Formula	Symmetry	Method	E_f [eV per atom]
TaInCoS3	P21/m	r2SCAN	-0.8